DFT results

When nickel carbodiimide (P6₃/mmc, no. 194) (T = 300 K) is calculated with r2SCAN, the phonon frequency below which 50% of the heat is carried for a grain size of 100 nm is 135 cm⁻¹ and the phonon frequency below which 90% of the heat is carried for a grain size of 100 nm is 250 cm⁻¹.

When spinel tricobalt tetraselenide (Fd3̄m, no. 227) (T = 300 K) is calculated with r2SCAN, the phonon frequency below which 50% of the heat is carried for a grain size of 100 nm is 78 cm⁻¹ and the phonon frequency below which 90% of the heat is carried for a grain size of 100 nm is 172 cm⁻¹.

When NaSrP (P-62m) (at 600 K) is calculated with r2SCAN+rVV10, the phonon frequency below which 50% of the heat is carried for a grain size of 100 nm is 61 cm⁻¹ and the phonon frequency below which 90% of the heat is carried for a grain size of 100 nm is 170 cm⁻¹.

We ran r2SCAN+rVV10 on antimony selenoiodide (Pnma, no. 62) (T = 300 K) and found that its phonon frequency below which 50% of the heat is carried for a grain size of 100 nm is 37 cm⁻¹ and its phonon frequency below which 90% of the heat is carried for a grain size of 100 nm is 110 cm⁻¹.

We ran r2SCAN+rVV10 on CrSnSe₃ (P2₁/m, no. 11) (T = 600 K) and found that its phonon frequency below which 50% of the heat is carried for a grain size of 100 nm is 45 cm⁻¹ and its phonon frequency below which 90% of the heat is carried for a grain size of 100 nm is 107 cm⁻¹.

When Ba₂U₂O₇ (Imma, no. 74) (T = 300 K) is calculated with r2SCAN+U, the phonon frequency below which 50% of the heat is carried for a grain size of 100 nm is 83 cm⁻¹ and the phonon frequency below which 90% of the heat is carried for a grain size of 100 nm is 445 cm⁻¹.

We ran r2SCAN+rVV10 on NaBaP (P6̄2m, no. 189) (T = 600 K) and found that its phonon frequency below which 50% of the heat is carried for a grain size of 100 nm is 47 cm⁻¹ and its phonon frequency below which 90% of the heat is carried for a grain size of 100 nm is 144 cm⁻¹.

We ran r2SCAN+rVV10 on KErTe2 (R-3m) (at 300 K) and found that its phonon frequency below which 50% of the heat is carried for a grain size of 100 nm is 57 cm⁻¹ and its phonon frequency below which 90% of the heat is carried for a grain size of 100 nm is 115 cm⁻¹.

When MnPdO₄ (C2/m, no. 12) (T = 600 K) is calculated with r2SCAN+U+rVV10, the phonon frequency below which 50% of the heat is carried for a grain size of 100 nm is 159 cm⁻¹ and the phonon frequency below which 90% of the heat is carried for a grain size of 100 nm is 309 cm⁻¹.

When Mg3B7O13F (R3c) (at 300 K) is calculated with r2SCAN, the phonon frequency below which 50% of the heat is carried for a grain size of 100 nm is 122 cm⁻¹ and the phonon frequency below which 90% of the heat is carried for a grain size of 100 nm is 272 cm⁻¹.

When arsenopyrite-type RuSbTe (T = 300 K) is calculated with r2SCAN, the phonon frequency below which 50% of the heat is carried for a grain size of 100 nm is 85 cm⁻¹ and the phonon frequency below which 90% of the heat is carried for a grain size of 100 nm is 153 cm⁻¹.

When SrFeP₂O₇ (P2₁/c, no. 14) (T = 300 K) is calculated with r2SCAN+U, the phonon frequency below which 50% of the heat is carried for a grain size of 100 nm is 61 cm⁻¹ and the phonon frequency below which 90% of the heat is carried for a grain size of 100 nm is 165 cm⁻¹.

We ran r2SCAN on 27R-silicon carbide (T = 300 K) and found that its phonon frequency below which 50% of the heat is carried for a grain size of 100 nm is 298 cm⁻¹ and its phonon frequency below which 90% of the heat is carried for a grain size of 100 nm is 460 cm⁻¹.

When PbZrS₃ (Pnma, no. 62) (T = 300 K) is calculated with r2SCAN, the phonon frequency below which 50% of the heat is carried for a grain size of 100 nm is 56 cm⁻¹ and the phonon frequency below which 90% of the heat is carried for a grain size of 100 nm is 148 cm⁻¹.

We ran r2SCAN on YRhTeO₆ (P3̄1c, no. 163) (T = 600 K) and found that its phonon frequency below which 50% of the heat is carried for a grain size of 100 nm is 92 cm⁻¹ and its phonon frequency below which 90% of the heat is carried for a grain size of 100 nm is 234 cm⁻¹.

We ran r2SCAN on GaSiO₃ (P3̄1m, no. 162) (T = 300 K) and found that its phonon frequency below which 50% of the heat is carried for a grain size of 100 nm is 116 cm⁻¹ and its phonon frequency below which 90% of the heat is carried for a grain size of 100 nm is 377 cm⁻¹.

We ran r2SCAN on AgHgF₄ (I4/mcm, no. 140) (T = 300 K) and found that its phonon frequency below which 50% of the heat is carried for a grain size of 100 nm is 49 cm⁻¹ and its phonon frequency below which 90% of the heat is carried for a grain size of 100 nm is 233 cm⁻¹.

When Ca₂MnZrO₆ (P2₁/c, no. 14) (T = 300 K) is calculated with r2SCAN+U, the phonon frequency below which 50% of the heat is carried for a grain size of 100 nm is 99 cm⁻¹ and the phonon frequency below which 90% of the heat is carried for a grain size of 100 nm is 310 cm⁻¹.

We ran r2SCAN on Ca3SbN (Pm-3m) (at 600 K) and found that its phonon frequency below which 50% of the heat is carried for a grain size of 100 nm is 110 cm⁻¹ and its phonon frequency below which 90% of the heat is carried for a grain size of 100 nm is 301 cm⁻¹.

When SrMg₅Bi₄ (P3̄m1, no. 164) (T = 300 K) is calculated with r2SCAN+rVV10, the phonon frequency below which 50% of the heat is carried for a grain size of 100 nm is 44 cm⁻¹ and the phonon frequency below which 90% of the heat is carried for a grain size of 100 nm is 102 cm⁻¹.

When Sr₂CrVO₆ (Fm3̄m, no. 225) (T = 300 K) is calculated with r2SCAN+U, the phonon frequency below which 50% of the heat is carried for a grain size of 100 nm is 161 cm⁻¹ and the phonon frequency below which 90% of the heat is carried for a grain size of 100 nm is 335 cm⁻¹.

When SrYCuTe2Se (Cmcm) (at 300 K) is calculated with r2SCAN+rVV10, the phonon frequency below which 50% of the heat is carried for a grain size of 100 nm is 47 cm⁻¹ and the phonon frequency below which 90% of the heat is carried for a grain size of 100 nm is 121 cm⁻¹.

We ran r2SCAN on BaUO₂(PO₄)F (P2₁/c, no. 14) (T = 300 K) and found that its phonon frequency below which 50% of the heat is carried for a grain size of 100 nm is 45 cm⁻¹ and its phonon frequency below which 90% of the heat is carried for a grain size of 100 nm is 321 cm⁻¹.

When LuMoO₄ (C2/c, no. 15) (T = 300 K) is calculated with r2SCAN+U, the phonon frequency below which 50% of the heat is carried for a grain size of 100 nm is 81 cm⁻¹ and the phonon frequency below which 90% of the heat is carried for a grain size of 100 nm is 351 cm⁻¹.